DFT results

At the r²SCAN+D3(BJ) level, a sheet of Cu2WP2Cl2 (Fmm2) (2 layers) (remark: doubtful: the gap is so narrow that the bands may be crossed or inverted) shows a calculated band gap of 0.03 eV. At the DFT-r2SCAN level, S-site N in stannite copper cadmium tin sulphide (I-42m) (1 out of 16) shows a lattice constant a of 5.519 Å, a lattice constant c of 10.83 Å, a mean distance from the doped site to its 4 nearest neighbours of 2.035 Å and a change in volume per atom of -2.697 %. At the DFT-HSE06 level, the (001) face of tetragonal In2WO6 (P42/mnm) (slab thickness = 14.5 Å) shows a calculated band gap of 2.65 eV. At the DFT (LDA) level, Nb-site Ta (next to 4 S and 2 Se) in orthorhombic NbWSSe3 (Pmm2) (1 out of 4) (remark: doubtful: it includes the strain energy of another functional's geometry) shows a substitution energy of 0.10 eV. According to DFT-PBEsol, monoclinic InAlGa3Sb5 (Pm) (remark: doubtful: the k-mesh, or the interpolation on it, may be too coarse) has a lattice constant a of 7.565 Å, a lattice constant b of 4.421 Å, a lattice constant c of 18.10 Å and a β of the conventional cell of 97.78 °. According to DFT-PBE, the (11-20) face of CuPt-ordered In0.5Ga0.5Sb (R3m) (slab thickness = 4.5 Å) has an electron affinity of 3.76 eV. According to DFT-PBEsol, a neutral C vacancy in trigonal HfZr2CN2 (P-3m1) (24-site supercell) has a mean outward shift of the defect site's first shell of neighbours of 0.063 Å and a largest shift of a host atom of 0.064 Å. According to rSCAN, a neutral Te vacancy (site 1 of 6) in a sheet of Bi3SbTe6 (20-site supercell) has an ionization potential of 5.00 eV. At the DFT-r2SCAN level, L12 Cu3Au (Pm-3m) shows a density of states within about 0.4 eV of the Fermi level of 0.283 states/eV per atom. According to HSE06@PBE, a two-dimensional structure of monoclinic molybdenum sulfoselenide (C2/m) (1L) has an ionization potential of 5.71 eV. At the DFT-PBEsol level, monoclinic Ga4Al2As5N (Pm) shows a density of 4.938 g/cm³, a mean distance to the nearest neighbour of 2.266 Å, a lattice constant a of 6.684 Å, a lattice constant b of 3.855 Å, a lattice constant c of 9.417 Å and a β of the conventional cell of 90.63 °. According to revPBE, the (110) face of tetragonal TiNbRu2 (P4/mmm) (slab thickness = 4.3 Å) (remark: doubtful) has a density of states within about 0.2 eV of the Fermi level of 0.839 states/eV per atom. According to PBE+D3(BJ), a two-dimensional structure of monoclinic Sb2SSeTe (Pm) (1L) (remark: doubtful) has an electron affinity of 4.39 eV. According to SevenNet-l3i5 (machine-learned potential), the (010) face of orthorhombic titanium monosilicide (Cmmm) (slab thickness = 12.3 Å) has a surface energy of 1.22 J/m2. At the PBE+D2 level, a film with its surfaces parallel to the (11-20) planes of nickel monoselenide (~10 Å thick) shows a density of states within about 0.2 eV of the Fermi level of 0.521 states/eV per atom. At the vdW-DF-C09 level, the (11-20) face of trigonal ordered Mg0.25Zn0.75O (P3m1) (slab thickness = 4.9 Å) shows an ionization potential of 5.85 eV. At the DFT-PBEsol level, rhombohedral ordered Cd0.5Zn0.5Se (R3m) shows a lattice constant a of 4.138 Å, a lattice constant c of 20.43 Å, a density of 5.521 g/cm³, a mean distance to the nearest neighbour of 2.491 Å and a mean distance from Se to its 4 nearest neighbours of 2.544 Å. In experiments on CdSe (P63mc), a = 4.3, c = 7.007 Å (wurtzite) and the density is 5.6 g/cm³ (cadmoselite (β)). According to DFT-PBEsol, cadmoselite (cadmium(II) selenide) has a lattice constant a of 4.308 Å, a lattice constant c of 7.030 Å, a density of 5.624 g/cm³, a mean distance to the nearest neighbour of 2.636 Å and a shortest distance between two atoms of 2.636 Å. At the DFT-PBEsol level, a two-dimensional structure of monoclinic HfZrSe3Te (Pm) (1L) (remark: doubtful: it includes the strain energy of another functional's geometry) shows a formation energy of -1.18 eV/atom. At the r²SCAN+D3(BJ)-ATM level, a neutral Zr vacancy in orthorhombic zirconium disilicide (Cmcm) (30-atom simulation cell, Si-rich chemical potentials) (remark: doubtful: it includes the strain energy of another functional's geometry) shows a formation energy of 2.15 eV. According to SCAN, LuInScAlO6 (R3) (remark: doubtful: it includes the strain energy of another functional's geometry) has a formation energy of -3.19 eV/atom. At the vdW-DF-C09 level, the (001) face of pyrite-type palladium diantimonide (slab thickness = 9.7 Å) (remark: doubtful: it includes the strain energy of another functional's geometry) shows a surface energy of 0.87 J/m2. At the DFT-PBEsol level, the (100) face of monoclinic SnGeSi (C2/m) (18.6-Å-thick slab passivated with hydrogen) shows a distance between the film's outermost nuclei other than H of 16.42 Å and a shortest distance between two atoms other than H of 2.351 Å. Experiment gives Fe (δ, Im-3m) a mean surface energy of 2.22 J/m² (high temperature, near melting point). At the DFT-PBEsol level, the (111) face of cubic elemental iron (Fm-3m) (slab thickness = 15.7 Å) (remark: doubtful) shows a surface energy of 3.10 J/m2.